With r²SCAN, we obtain for Sr6ZrO8 in Fm-3m (+1.5% uniaxial strain along [111]) (remark: without LO-TO splitting) a maximum zone-center phonon frequency (no LO-TO splitting) of 569 cm⁻¹.

Calculations on CsMg4PAs2 in P4/mmm (pressure: 1.5 GPa) with r²SCAN yield a lowest Γ-point phonon frequency excluding acoustic modes (imaginary reported as negative) of 51.52 cm⁻¹, a mean electronic dielectric constant ε∞ of 6.363 and a n∞ (orientational average) of 2.522.

With HSE, we obtain for IrAuCu2 intermetallic in R3m (at the lattice parameters of NiAuCu2) a DOS within ~0.2 eV of EF of 0.460 states/eV per atom and a ⟨vF⟩ of 5.926 10⁵ m/s.

Calculations on ordered MoS0.25Te1.75 in P3m1 (-1% uniaxial strain parallel to [0001]) with r²SCAN+rVV10 yield a strain energy of 0.352 meV atom⁻¹ and a uniaxial normal stress (compression negative) of -0.472 GPa.

With r²SCAN, we obtain for MgCd3Zn2O6 (magnesium cadmium zinc oxide) in P3m1 a lowest Γ-point phonon frequency excluding acoustic modes (imaginary reported as negative) of 27.84 cm⁻¹, a mean phonon thermal conductivity κph at a temperature of 300 K of 8.054 W m⁻¹ K⁻¹, a phonon thermal conductivity κph in the plane normal to c at 300 K of 10.41 W m⁻¹ K⁻¹ and an average κL at 300 K (isotopically pure) of 8.393 W m⁻¹ K⁻¹.

Calculations on BiNbO4 in I41/a with r²SCAN+rVV10 yield a computed bandgap of 3.16 eV. Experimentally, BiNbO4 (phase not stated) has a band gap of 3.5 eV.

Calculations on Cu4SiGeTe6 in Cm with SevenNet-0 (machine-learned potential) yield a volume per atom of 27.1 Å3/atom.

Calculations on NiPTe in P3m1 with LDA yield a computed bandgap of 0.00 eV.

With GGA-PBEsol, we obtain for YAg intermetallic in P63/mmc a ρ of 6.305 g/cc, a mean nearest-neighbor separation of 2.960 Å, an a-axis lattice constant of 4.138 Å, a c-axis length of 6.990 Å and a mean distance between the silver site and the 8 closest atoms of 3.094 Å.

With GGA-PBEsol, we obtain for V6Mo3Al2Zn intermetallic in Immm a bulk modulus of 197 GPa.

With r²SCAN+SOC, we obtain for Sc4As3S in Cmmm (-2% equibiaxial strain in (001)) a DOS within ~0.2 eV of EF of 0.226 states/eV per atom, a strain energy of 10.43 meV atom⁻¹ and an average in-plane stress (tensile positive) of -4.336 GPa.

With MACE-MPA-0+D3(BJ) (machine-learned potential), we obtain for chalcopyrite copper gallium ditelluride (-1.5% uniaxial strain parallel to [110]) a strain energy of 1.251 meV atom⁻¹ and a uniaxial normal stress (compression negative) of -0.986 GPa.